Relaxed structures from a DFT study of interstitial Cr in Ge4SeS3 (P-1)

They can include metastable forms and reference structures, such as a clean host or a free molecule. Learned potentials proposed many of the starting structures, and made any amorphous part.

A periodic cell (CrGe32S24Se8, charge -1, atomic moments summing to 2.7 μB), relaxed in r2SCAN+rVV10 with forces of up to 0.14 eV/Å left:
65
Lattice="2.3529 -11.3034 -0.0003 -11.5463 -0.0593 -0.0006 -3.515 2.8268 -10.6645" pbc="T T T"
Cr -12.256 -3.036 -10.661
Ge -1.11 -7.376 -9.56
Ge -6.875 -7.41 -9.463
Ge -8.013 -1.759 -9.528
Ge -11.44 0.963 -9.454
Ge -4.472 -4.643 -9.428
Ge -5.725 1.063 -9.415
Ge -10.093 -4.803 -9.258
Ge -2.336 -1.676 -9.232
S -9.234 -7.892 -9.089
S -3.464 -7.823 -9.112
S -12.6 -4.977 -9.068
S -6.932 -4.981 -9.11
S -10.394 -2.353 -9.092
S -4.602 -2.199 -9.055
S -13.863 0.597 -9.088
S -8.113 0.654 -9.097
Se -6.36 -7.801 -6.964
Se -0.587 -7.739 -6.996
S -3.923 -5.008 -6.99
Se -7.551 -2.159 -6.965
S -10.906 0.544 -7.004
S -5.175 0.648 -7.025
S -9.695 -5.101 -6.908
Se -1.769 -2.1 -6.84
Ge -9.599 -7.525 -6.71
Ge -3.828 -7.41 -6.708
Ge -7.303 -4.685 -6.71
Ge -10.772 -1.81 -6.664
Ge -8.549 0.967 -6.699
Ge -2.829 1.061 -6.672
Ge -1.588 -4.636 -6.638
Ge -5.067 -1.739 -6.648
Ge -9.918 -9.536 -3.951
Ge -1.874 -6.692 -3.952
Ge -4.186 -9.476 -3.921
Ge -7.637 -6.811 -3.94
Se -5.077 -6.372 -3.851
Ge -11.033 -3.92 -3.891
Ge -5.341 -3.858 -3.945
Ge -8.914 -1.143 -3.895
Ge -3.145 -1.048 -3.914
S -7.524 -9.28 -3.771
S -1.794 -9.113 -3.654
S -2.97 -3.451 -3.654
Se -12.18 -0.75 -3.703
Se -6.396 -0.709 -3.719
Se -10.869 -6.419 -3.618
S -8.685 -3.569 -3.536
S -4.686 -9.131 -1.574
S 1.138 -9.143 -1.553
S -7.477 -6.862 -1.598
S -2.33 -6.272 -1.642
S -0.052 -3.497 -1.551
S -9.291 -0.727 -1.586
S -3.526 -0.64 -1.557
S -5.815 -3.544 -1.545
Ge -7.13 -9.407 -1.363
Ge -1.238 -9.514 -1.302
Ge -4.816 -6.694 -1.315
Ge -2.448 -3.907 -1.32
Ge -8.254 -3.648 -1.182
Ge -5.895 -1.154 -1.24
Ge -11.611 -1.125 -1.246
Ge 0.763 -6.751 -1.131

A periodic cell (CrGe32S24Se8, charge -1, atomic moments summing to 2.7 μB), relaxed in r2SCAN+rVV10:
65
Lattice="2.3529 -11.3034 -0.0003 -11.5463 -0.0593 -0.0006 -3.515 2.8268 -10.6645" pbc="T T T"
Ge -6.904 -7.446 -9.515
Ge -2.362 -1.671 -9.538
Ge -1.114 -7.415 -9.41
Ge -10.342 -4.785 -9.363
Ge -4.692 -4.487 -9.399
Ge -7.815 -1.859 -9.393
Ge -11.535 1.01 -9.354
Ge -5.699 1.056 -9.388
S -9.252 -7.866 -9.124
S -3.496 -7.818 -9.127
S -7.03 -5.056 -9.074
S -5.036 -2.116 -9.101
S -8.068 0.574 -9.13
S -13.91 0.666 -9.093
S -12.732 -5.081 -9.017
S -10.304 -2.332 -8.989
S -4.054 -4.974 -7.052
Se -6.358 -7.839 -7.034
S -9.818 -5.118 -6.974
Se -1.815 -2.108 -7.042
S -10.953 0.603 -7.016
S -5.235 0.682 -7.016
Se -0.623 -7.787 -6.924
Se -7.669 -2.152 -6.873
Ge -3.861 -7.385 -6.774
Ge -8.555 0.942 -6.757
Ge -9.603 -7.511 -6.683
Ge -1.683 -4.623 -6.678
Ge -5.136 -1.748 -6.745
Ge -2.864 1.007 -6.697
Ge -7.481 -4.712 -6.644
Ge -10.885 -1.782 -6.636
Ge -7.847 -6.617 -4.299
Ge -5.033 -3.713 -4.105
Ge -9.957 -9.468 -3.968
Ge -4.196 -9.462 -4.014
Ge -1.89 -6.716 -3.997
Ge -10.948 -3.866 -3.984
Ge -8.818 -1.14 -3.979
Ge -2.977 -1.076 -4.018
Se -5.254 -6.252 -3.797
S -2.637 -3.474 -3.774
Se -12.065 -0.684 -3.76
Se -6.34 -0.665 -3.772
S -1.815 -9.117 -3.7
S -7.636 -8.99 -3.685
Se -10.887 -6.397 -3.7
S -8.613 -3.512 -3.734
Cr -7.177 -4.936 -2.399
S -5.388 -3.466 -1.752
S -4.689 -9.107 -1.653
S 1.072 -9.151 -1.586
S -2.324 -6.272 -1.624
S 0.127 -3.488 -1.595
S -9.228 -0.65 -1.612
S -3.462 -0.618 -1.641
Ge -2.312 -3.826 -1.385
Ge -7.072 -9.504 -1.334
Ge -1.298 -9.542 -1.341
Ge -4.715 -6.69 -1.285
Ge -5.798 -1.167 -1.299
Ge -11.55 -1.132 -1.258
Ge 0.949 -6.766 -1.168
S -8.233 -6.575 -1.121
Ge -8.123 -4.351 -0.123

A periodic cell (CrGe32S24Se8, charge +1, atomic moments summing to 3.9 μB), relaxed in r2SCAN+rVV10 with forces of up to 0.11 eV/Å left:
65
Lattice="2.3529 -11.3034 -0.0003 -11.5463 -0.0593 -0.0006 -3.515 2.8268 -10.6645" pbc="T T T"
Ge -4.499 -4.224 -10.173
Ge -7.212 -7.418 -10.019
Ge -1.103 -7.399 -9.363
Ge -13.732 -1.796 -9.384
Ge -8.047 -1.761 -9.387
Ge -10.373 -4.645 -9.303
Ge -11.445 0.981 -9.317
Ge -5.723 1.042 -9.348
S -4.591 -2.099 -9.167
S -9.317 -7.914 -9.077
S -7.166 -4.915 -9.119
S -13.819 0.591 -9.05
S -8.1 0.669 -9.056
S -12.778 -5.054 -9.048
S -10.422 -2.212 -9.05
S -3.433 -7.869 -8.863
Cr -5.259 -6.238 -8.733
S -10.922 0.615 -6.96
S -5.137 0.563 -7.003
Se -6.345 -7.767 -6.896
Se -0.57 -7.795 -6.885
S -4.031 -5.082 -6.896
S -9.891 -5.018 -6.948
Se -7.551 -2.116 -6.906
Se -1.778 -2.143 -6.888
Ge -9.619 -7.41 -6.654
Ge -7.499 -4.654 -6.728
Ge -1.669 -4.689 -6.674
Ge -10.794 -1.8 -6.673
Ge -5.019 -1.846 -6.737
Ge -8.54 1.011 -6.69
Ge -2.778 0.971 -6.686
Ge -3.913 -7.39 -6.31
Ge -9.852 -9.585 -3.997
Ge -7.638 -6.808 -3.955
Ge -1.862 -6.8 -3.978
Ge -11.089 -3.904 -3.96
Ge -5.278 -3.909 -3.979
Ge -3.051 -1.152 -3.984
Ge -4.138 -9.554 -3.947
Ge -8.882 -1.139 -3.941
S -1.756 -9.191 -3.692
Se -10.933 -6.451 -3.711
Se -12.107 -0.796 -3.712
Se -6.351 -0.749 -3.741
S -7.49 -9.213 -3.645
Se -5.135 -6.421 -3.636
S -8.718 -3.539 -3.642
S -2.908 -3.546 -3.629
S 1.188 -9.183 -1.602
S -8 -6.378 -1.561
S -5.776 -3.539 -1.594
S -0.007 -3.516 -1.583
S -9.243 -0.719 -1.562
S -3.471 -0.696 -1.587
S -4.644 -9.16 -1.503
S -2.331 -6.31 -1.507
Ge -1.192 -9.603 -1.377
Ge -7.082 -9.621 -1.27
Ge -10.374 -6.838 -1.261
Ge -8.167 -3.947 -1.286
Ge -2.391 -3.818 -1.264
Ge -5.846 -1.135 -1.274
Ge -11.609 -1.163 -1.201
Ge -4.731 -6.717 -1.091

A periodic cell (CrGe32S24Se8, charge +1, atomic moments summing to 3.9 μB), relaxed in r2SCAN+rVV10 with forces of up to 0.15 eV/Å left:
65
Lattice="2.3529 -11.3034 -0.0003 -11.5463 -0.0593 -0.0006 -3.515 2.8268 -10.6645" pbc="T T T"
Cr -3.023 -5.781 -10.484
Ge -8.057 -1.774 -9.455
Ge -6.809 -7.43 -9.44
Ge -10.285 -4.635 -9.391
Ge -2.285 -1.777 -9.443
Ge -11.447 0.972 -9.359
Ge -5.723 1.032 -9.418
Ge -12.438 -7.612 -9.314
S -9.178 -7.895 -9.092
Ge -4.673 -4.487 -9.12
S -10.434 -2.231 -9.101
S -13.85 0.57 -9.071
S -8.107 0.651 -9.088
S -3.345 -7.794 -9.045
S -12.669 -5.165 -9.007
S -6.947 -4.994 -9.007
S -4.688 -2.148 -9.046
S -9.794 -5.072 -7.008
Se -1.769 -2.161 -6.953
S -10.926 0.581 -6.998
S -5.193 0.687 -7.039
Se -6.323 -7.801 -6.95
S -4.066 -4.96 -6.868
Se -7.587 -2.123 -6.934
Se -0.5 -7.841 -6.848
Ge -9.538 -7.473 -6.713
Ge -10.795 -1.837 -6.717
Ge -2.794 0.931 -6.693
Ge -8.539 0.967 -6.702
Ge -3.856 -7.377 -6.63
Ge -7.464 -4.635 -6.611
Ge -1.666 -4.645 -6.614
Ge -5.101 -1.693 -6.644
Ge -9.825 -9.653 -4.148
Ge -4.152 -9.528 -3.975
Ge -7.713 -6.786 -3.973
Ge -11.117 -3.949 -3.951
Ge -5.355 -3.871 -3.963
Ge -8.908 -1.128 -3.965
Ge -3.096 -1.14 -3.985
Ge -1.926 -6.765 -3.916
S -7.477 -9.193 -3.759
Se -12.11 -0.898 -3.832
Se -6.384 -0.745 -3.756
S -1.754 -9.179 -3.708
Se -10.95 -6.512 -3.7
Se -5.209 -6.393 -3.743
S -8.749 -3.535 -3.668
S -2.971 -3.534 -3.674
S 1.33 -9.495 -1.766
S -4.629 -9.181 -1.615
S -8.098 -6.344 -1.575
S -2.345 -6.341 -1.562
S -5.822 -3.528 -1.593
S -0.05 -3.536 -1.602
S -9.302 -0.685 -1.604
S -3.514 -0.733 -1.6
Ge -1.312 -9.659 -1.415
Ge -7.076 -9.572 -1.381
Ge -4.715 -6.779 -1.256
Ge -8.204 -3.919 -1.311
Ge -2.43 -3.915 -1.323
Ge -11.689 -1.09 -1.307
Ge -5.893 -1.125 -1.263
Ge -10.446 -6.59 -1.25

A periodic cell (CrGe72S54Se18, charge +1, atomic moments summing to 3.9 μB), relaxed in r2SCAN+rVV10:
145
Lattice="6.8548 8.5378 -10.6638 6.9353 8.5062 10.6651 10.3842 -8.4173 -10.6642" pbc="T T T"
Ge 14.584 1.178 -17.37
Ge 14.273 -0.929 -14.613
Ge 16.478 1.87 -14.584
Ge 13.086 4.712 -14.626
Ge 18.842 4.786 -14.591
Se 13.24 2.17 -14.393
Se 18.986 2.259 -14.367
S 16.634 -0.537 -14.31
S 15.451 5.113 -14.31
S 21.214 5.148 -14.296
S 12.6 5.039 -12.28
S 11.478 -3.406 -12.219
S 13.761 -0.6 -12.246
S 10.318 2.232 -12.231
S 16.079 2.278 -12.222
S 18.362 5.1 -12.231
Ge 11.366 -0.985 -11.965
Ge 10.228 4.652 -11.972
Ge 15.97 4.7 -11.951
Ge 12.493 7.518 -11.974
Ge 13.706 1.834 -11.905
Ge 18.308 7.52 -11.891
Ge 10.51 -7.32 -9.411
Ge 9.29 -1.664 -9.411
Ge 15.061 -1.648 -9.408
Ge 11.625 1.163 -9.356
Ge 17.417 1.166 -9.354
Ge 8.131 3.979 -9.43
Ge 13.903 4.006 -9.418
Ge 19.686 4.03 -9.409
Ge 10.466 6.787 -9.383
Ge 16.245 6.816 -9.347
Ge 22.025 6.847 -9.349
Ge 12.909 9.527 -9.276
Ge 12.665 -4.374 -9.095
S 9.241 0.754 -9.061
S 15.016 0.754 -9.058
S 11.53 3.582 -9.082
S 17.311 3.584 -9.076
S 8.084 6.406 -9.065
S 19.636 6.452 -9.054
S 16.146 9.237 -9.059
S 21.939 9.28 -9.077
S 10.393 -4.874 -8.99
S 12.662 -2.042 -9.017
S 13.856 6.421 -9.043
S 10.462 9.273 -9.037
S 7.539 -4.953 -6.986
S 6.394 0.699 -7.005
S 12.148 0.778 -6.984
S 5.232 6.348 -6.992
S 10.984 6.4 -7.018
S 16.77 6.402 -6.995
Se 9.757 -2.03 -6.903
Se 8.615 3.603 -6.939
Se 14.399 3.602 -6.933
Se 7.462 9.248 -6.923
Se 19.021 9.297 -6.934
Se 13.274 9.228 -6.815
Ge 6.526 -1.71 -6.716
Ge 8.762 1.074 -6.691
Ge 14.53 1.088 -6.682
Ge 5.372 3.936 -6.731
Ge 11.117 3.994 -6.711
Ge 16.911 3.994 -6.713
Ge 7.602 6.709 -6.693
Ge 13.362 6.69 -6.672
Ge 19.141 6.769 -6.692
Ge 15.788 9.657 -6.685
Ge 9.871 -4.546 -6.596
Ge 12.248 -1.6 -6.615
Ge 9.938 9.663 -6.633
Ge 5.13 1.783 -4.111
Ge 10.843 1.896 -3.956
Ge 16.605 1.909 -3.958
Ge 7.283 4.632 -3.96
Ge 15.422 7.56 -3.952
Ge 14.24 13.206 -3.95
Ge 8.448 -1.018 -3.938
Ge 14.215 -0.985 -3.915
Ge 13.051 4.649 -3.932
Ge 18.82 4.689 -3.917
Ge 9.653 7.55 -3.949
Ge 11.868 10.317 -3.9
Ge 17.661 10.322 -3.933
Se 5.226 -0.771 -3.827
Se 10.963 -0.63 -3.715
S 7.484 2.223 -3.729
S 18.99 2.274 -3.689
Se 4.024 4.929 -3.688
Se 9.783 5.028 -3.726
Se 15.56 5.037 -3.724
S 17.789 7.919 -3.652
Se 14.381 10.688 -3.706
S 16.61 13.552 -3.667
S 13.219 2.249 -3.642
S 12.016 7.911 -3.638
S 4.723 1.821 -1.742
S 2.272 -0.71 -1.59
S 8.024 -0.592 -1.579
S 13.828 -0.58 -1.551
S 10.328 2.21 -1.602
S 16.13 2.241 -1.588
S 6.883 5.064 -1.565
S 12.649 5.066 -1.566
S 9.164 7.875 -1.585
S 14.93 7.885 -1.586
S 13.748 13.535 -1.588
S 11.467 10.726 -1.543
Ge 2.125 1.671 -1.392
Ge 7.902 1.825 -1.355
Ge 13.733 1.842 -1.29
Ge 6.792 7.492 -1.291
Ge 12.541 7.487 -1.284
Ge 11.359 13.146 -1.277
Ge 10.282 4.615 -1.242
Ge 16.043 4.658 -1.245
Ge 4.539 4.851 -1.247
Ge 9.096 10.291 -1.217
Ge 14.882 10.303 -1.223
Ge 13.686 15.936 -1.246
Cr 3.935 2.782 0.184
Ge 11.659 1.15 1.249
Ge 10.47 6.806 1.231
Ge 8.241 3.945 1.292
Ge 13.964 3.977 1.31
Ge 12.796 9.622 1.3
S 11.583 3.566 1.607
S 8.093 6.352 1.578
S 13.856 6.395 1.577
S 10.408 9.222 1.598
S 12.694 12.043 1.572
S 5.835 3.444 1.681
S 8.728 3.52 3.654
Se 5.182 6.374 3.736
Se 10.949 6.414 3.714
S 7.555 9.163 3.664
Se 9.793 12.062 3.742
S 2.896 3.55 3.814
Ge 7.704 6.76 3.949
Ge 11.093 3.897 3.978
Ge 9.926 9.534 3.963
Ge 5.293 3.876 4.063
Ge 9.633 7.406 6.687
Se 6.348 7.802 6.937

A periodic cell (CrGe32S24Se8, charge +1, atomic moments summing to 3.9 μB), relaxed in r2SCAN+rVV10 with forces of up to 0.16 eV/Å left:
65
Lattice="2.3529 -11.3034 -0.0003 -11.5463 -0.0593 -0.0006 -3.515 2.8268 -10.6645" pbc="T T T"
Ge -6.908 -7.542 -9.385
Ge -1.09 -7.406 -9.434
Ge -8.047 -1.818 -9.39
Ge -2.278 -1.754 -9.426
Ge -11.5 1.008 -9.374
Ge -5.72 1.031 -9.369
Ge -10.296 -4.649 -9.316
Ge -4.521 -4.564 -9.245
S -9.263 -7.865 -9.098
S -3.462 -7.848 -9.124
S -12.717 -5.058 -9.072
S -10.426 -2.227 -9.079
S -4.657 -2.17 -9.08
S -13.886 0.598 -9.095
S -8.11 0.644 -9.086
S -7.018 -4.865 -8.849
S -10.965 0.618 -7.017
S -5.19 0.645 -7.013
Se -6.377 -7.764 -6.933
Se -0.603 -7.785 -6.944
S -9.877 -5.027 -6.934
S -4.011 -5.022 -6.941
Se -7.592 -2.063 -6.873
Se -1.783 -2.132 -6.931
Ge -3.853 -7.438 -6.755
Ge -9.651 -7.439 -6.706
Ge -1.625 -4.652 -6.696
Ge -10.818 -1.788 -6.714
Ge -5.061 -1.75 -6.704
Ge -8.59 0.997 -6.724
Ge -2.804 0.994 -6.722
Ge -7.556 -4.575 -6.463
Ge -9.874 -9.592 -4.082
Ge -4.104 -9.553 -4.109
Ge -1.922 -6.808 -4.075
Ge -3.058 -1.161 -4.052
Ge -7.783 -6.772 -3.979
Ge -11.159 -3.897 -3.982
Ge -5.35 -3.814 -3.998
Ge -8.895 -1.098 -3.985
S -1.711 -9.227 -3.815
Se -5.286 -6.339 -3.833
Se -12.11 -0.802 -3.767
S -7.536 -9.175 -3.691
Se -11.008 -6.428 -3.736
S -8.77 -3.512 -3.688
S -2.957 -3.545 -3.666
Se -6.371 -0.734 -3.74
S 1.19 -9.183 -1.684
S -4.677 -9.094 -1.722
S -2.438 -6.336 -1.673
Ge -1.088 -9.696 -1.551
S -8.153 -6.339 -1.598
S -5.843 -3.505 -1.615
S -0.052 -3.506 -1.599
S -9.262 -0.698 -1.599
S -3.453 -0.734 -1.648
Ge -4.885 -6.633 -1.371
Ge -7.055 -9.598 -1.318
Ge -8.243 -3.91 -1.323
Ge -2.438 -3.875 -1.292
Ge 1.031 -6.75 -1.246
Ge -11.638 -1.141 -1.246
Ge -5.862 -1.095 -1.247
Cr -2.797 -8.352 -0.322

A periodic cell (CrGe72S54Se18, charge +3, atomic moments summing to 2.6 μB), relaxed in r2SCAN+rVV10:
145
Lattice="6.8548 8.5378 -10.6638 6.9353 8.5062 10.6651 10.3842 -8.4173 -10.6642" pbc="T T T"
Se 17.801 0.851 -17.606
Ge 14.551 1.182 -17.37
Ge 14.269 -0.919 -14.661
Ge 18.891 4.769 -14.657
Ge 16.508 1.872 -14.628
Ge 12.993 4.739 -14.566
S 16.639 -0.539 -14.353
Se 13.241 2.224 -14.379
S 21.25 5.123 -14.319
S 15.358 5.153 -14.305
S 11.478 -3.467 -12.255
S 13.778 -0.613 -12.287
S 16.101 2.278 -12.257
S 18.353 5.103 -12.303
S 10.34 2.145 -12.218
S 12.677 5.178 -12.095
Ge 11.396 -1.051 -12
Ge 15.989 4.698 -11.967
Ge 13.744 1.802 -11.921
Ge 18.295 7.521 -11.948
Ge 10.639 4.766 -11.074
Ge 9.272 -1.839 -9.463
Ge 15.062 -1.643 -9.467
Ge 11.689 1.089 -9.522
Ge 14.039 4.074 -9.468
Ge 10.43 -7.3 -9.444
Ge 12.754 -4.502 -9.423
Ge 17.388 1.21 -9.403
Ge 8.001 4.052 -9.398
Ge 19.64 4.073 -9.438
Ge 16.251 6.868 -9.364
Ge 21.956 6.883 -9.375
Ge 10.35 6.814 -9.284
S 9.259 0.691 -9.175
S 11.557 3.575 -9.188
S 10.373 -4.881 -9.069
S 12.685 -2.085 -9.123
S 15.003 0.781 -9.101
S 17.267 3.624 -9.095
S 19.581 6.478 -9.054
S 10.378 9.151 -9.134
S 16.122 9.283 -9.072
S 21.863 9.298 -9.082
S 8.025 6.442 -9.034
S 13.86 6.459 -9.05
S 12.096 0.773 -7.139
S 7.533 -4.949 -6.99
Se 9.755 -2.023 -6.965
Se 15.534 -2.027 -6.977
S 6.369 0.694 -7.021
Se 8.56 3.602 -6.953
Se 14.329 3.629 -6.976
S 5.176 6.367 -7.003
S 10.97 6.37 -7.047
S 16.727 6.426 -7.003
Se 20.123 3.646 -6.946
Se 13.217 9.273 -6.91
Se 18.97 9.301 -6.905
Ge 12.262 -1.632 -6.762
Ge 9.899 -4.557 -6.691
Ge 6.519 -1.731 -6.714
Ge 8.69 1.096 -6.696
Ge 14.471 1.105 -6.748
Ge 5.293 3.973 -6.663
Ge 11.045 3.991 -6.699
Ge 16.855 4.015 -6.716
Ge 13.373 6.744 -6.695
Ge 19.101 6.771 -6.679
Ge 9.923 9.613 -6.714
Ge 15.744 9.572 -6.701
Ge 7.513 6.763 -6.617
Ge 14.495 12.998 -4.923
Ge 5.021 1.837 -3.979
Ge 10.823 1.887 -3.983
Ge 16.61 1.856 -4.003
Ge 18.818 4.63 -3.968
Ge 7.239 4.658 -3.951
Ge 13.024 4.662 -3.954
Ge 9.663 7.586 -3.962
Ge 15.432 7.601 -3.95
Ge 8.411 -0.982 -3.944
Ge 14.231 -1.013 -3.945
Ge 17.677 10.266 -3.944
Ge 11.908 10.392 -3.873
Se 10.941 -0.633 -3.769
Se 4.008 4.97 -3.755
Se 9.765 5.043 -3.785
Se 15.528 5.068 -3.757
Se 5.155 -0.703 -3.723
S 7.397 2.245 -3.697
S 18.98 2.225 -3.681
S 13.184 2.256 -3.686
S 17.809 7.869 -3.68
Se 8.649 10.664 -3.738
S 12.04 7.954 -3.645
Se 14.439 10.817 -3.627
S 16.488 13.473 -3.636
Cr 15.542 12.25 -1.827
S 13.812 -0.591 -1.586
S 8.038 -0.547 -1.581
S 4.557 2.164 -1.615
S 10.325 2.219 -1.636
S 16.096 2.211 -1.629
S 6.862 5.044 -1.581
S 12.602 5.064 -1.591
S 9.162 7.854 -1.605
S 2.261 -0.701 -1.548
S 14.894 7.759 -1.512
S 11.494 10.73 -1.53
S 13.679 13.612 -1.494
Ge 7.942 1.864 -1.352
Ge 2.172 1.752 -1.323
Ge 13.707 1.828 -1.327
Ge 4.485 4.589 -1.266
Ge 10.238 4.628 -1.311
Ge 16.038 4.607 -1.268
Ge 6.764 7.471 -1.327
Ge 12.464 7.468 -1.304
Ge 11.326 13.135 -1.283
Ge 5.683 -0.92 -1.248
Ge 9.105 10.274 -1.245
Ge 13.675 15.996 -1.233
Ge 15.069 9.889 -0.567
Ge 5.936 1.096 1.247
Ge 8.152 3.982 1.235
Ge 10.476 6.773 1.236
Ge 11.645 1.154 1.267
Ge 13.944 3.93 1.311
Ge 12.759 9.653 1.326
S 8.079 6.376 1.537
S 5.799 3.528 1.56
S 11.554 3.564 1.623
S 13.845 6.355 1.587
S 10.425 9.206 1.584
S 12.634 12.059 1.597
S 2.923 3.468 3.603
S 7.526 9.202 3.633
S 8.764 3.492 3.688
Se 10.942 6.408 3.736
Ge 5.269 3.87 3.901
Ge 7.649 6.812 3.878
Ge 11.176 3.896 3.985
Ge 9.896 9.549 3.973
Ge 9.54 7.373 6.776
Se 6.366 7.756 6.918

A periodic cell (CrGe72S54Se18, charge +3, atomic moments summing to 2.6 μB), relaxed in r2SCAN+rVV10:
145
Lattice="6.8548 8.5378 -10.6638 6.9353 8.5062 10.6651 10.3842 -8.4173 -10.6642" pbc="T T T"
Se 17.797 0.862 -17.597
Ge 14.544 1.198 -17.352
Ge 14.261 -0.91 -14.65
Ge 16.514 1.864 -14.645
Ge 12.98 4.747 -14.562
Ge 18.877 4.774 -14.649
S 16.637 -0.543 -14.354
Se 13.231 2.225 -14.385
S 15.355 5.143 -14.322
S 21.239 5.122 -14.33
S 11.488 -3.471 -12.274
S 13.78 -0.608 -12.272
S 16.106 2.274 -12.27
S 18.354 5.099 -12.278
S 10.362 2.123 -12.224
S 12.676 5.184 -12.081
Ge 11.4 -1.059 -11.997
Ge 15.984 4.695 -11.973
Ge 13.741 1.805 -11.923
Ge 18.291 7.516 -11.939
Ge 10.638 4.779 -11.066
Ge 9.266 -1.837 -9.46
Ge 15.057 -1.635 -9.472
Ge 11.68 1.088 -9.519
Ge 14.033 4.079 -9.464
Ge 10.428 -7.299 -9.442
Ge 12.76 -4.493 -9.423
Ge 17.388 1.218 -9.406
Ge 7.991 4.053 -9.408
Ge 19.633 4.073 -9.441
Ge 16.255 6.872 -9.354
Ge 21.953 6.894 -9.375
Ge 10.343 6.817 -9.278
S 9.253 0.684 -9.18
S 11.55 3.578 -9.177
S 10.379 -4.884 -9.084
S 12.673 -2.075 -9.12
S 15.005 0.784 -9.117
S 17.258 3.634 -9.085
S 13.862 6.46 -9.06
S 19.575 6.478 -9.07
S 10.375 9.155 -9.116
S 21.853 9.31 -9.067
S 8.018 6.443 -9.038
S 16.114 9.288 -9.049
S 12.101 0.766 -7.134
S 7.534 -4.939 -6.985
Se 9.753 -2.027 -6.963
Se 15.529 -2.025 -6.976
S 6.366 0.695 -7.011
Se 8.559 3.605 -6.959
Se 14.329 3.631 -6.966
S 5.167 6.381 -6.996
S 10.969 6.378 -7.043
S 16.727 6.434 -6.989
Se 20.116 3.649 -6.943
Se 13.212 9.273 -6.903
Se 18.97 9.306 -6.9
Ge 12.257 -1.635 -6.751
Ge 14.478 1.1 -6.756
Ge 9.908 -4.563 -6.7
Ge 6.516 -1.726 -6.699
Ge 8.695 1.094 -6.694
Ge 11.041 3.998 -6.691
Ge 16.845 4.024 -6.703
Ge 13.382 6.741 -6.702
Ge 19.109 6.771 -6.687
Ge 9.915 9.631 -6.692
Ge 15.732 9.581 -6.681
Ge 5.282 3.989 -6.646
Ge 7.51 6.765 -6.614
Ge 14.503 12.992 -4.91
Ge 8.419 -0.996 -3.961
Ge 14.236 -1.018 -3.959
Ge 5.011 1.849 -3.965
Ge 10.816 1.887 -3.977
Ge 16.608 1.859 -4.003
Ge 7.244 4.649 -3.963
Ge 18.824 4.626 -3.984
Ge 13.03 4.654 -3.966
Ge 9.651 7.589 -3.954
Ge 17.681 10.246 -3.954
Ge 15.433 7.595 -3.947
Ge 11.923 10.381 -3.882
Se 10.943 -0.639 -3.768
Se 4.006 4.973 -3.758
Se 9.766 5.039 -3.792
Se 5.156 -0.693 -3.722
S 7.397 2.239 -3.699
S 18.985 2.219 -3.681
S 13.182 2.251 -3.693
Se 15.525 5.063 -3.742
S 12.034 7.944 -3.651
S 17.818 7.85 -3.68
Se 8.643 10.663 -3.746
S 16.517 13.47 -3.66
Se 14.455 10.795 -3.631
Cr 15.581 12.235 -1.864
S 2.272 -0.708 -1.566
S 8.05 -0.554 -1.597
S 13.815 -0.595 -1.598
S 4.556 2.171 -1.596
S 10.324 2.22 -1.624
S 16.095 2.218 -1.633
S 6.865 5.041 -1.596
S 12.607 5.06 -1.602
S 9.154 7.859 -1.592
S 14.897 7.76 -1.515
S 11.489 10.727 -1.541
S 13.705 13.596 -1.512
Ge 7.939 1.858 -1.352
Ge 2.172 1.743 -1.321
Ge 13.706 1.825 -1.332
Ge 4.483 4.59 -1.266
Ge 10.239 4.627 -1.308
Ge 16.041 4.613 -1.264
Ge 6.756 7.468 -1.325
Ge 12.464 7.462 -1.307
Ge 11.339 13.131 -1.29
Ge 5.69 -0.915 -1.246
Ge 9.094 10.276 -1.248
Ge 13.682 15.982 -1.23
Ge 15.083 9.892 -0.581
Ge 8.156 3.987 1.235
Ge 10.473 6.775 1.238
Ge 5.94 1.095 1.251
Ge 11.641 1.154 1.267
Ge 13.944 3.935 1.312
Ge 12.764 9.65 1.329
S 5.801 3.524 1.548
S 11.555 3.562 1.605
S 8.071 6.383 1.551
S 13.833 6.359 1.598
S 10.425 9.206 1.568
S 12.621 12.057 1.609
S 2.921 3.48 3.614
S 7.528 9.205 3.63
S 8.767 3.495 3.689
Se 10.942 6.405 3.742
Ge 5.273 3.868 3.893
Ge 7.638 6.82 3.894
Ge 11.187 3.887 3.973
Ge 9.902 9.546 3.963
Ge 9.554 7.371 6.76
Se 6.363 7.757 6.935
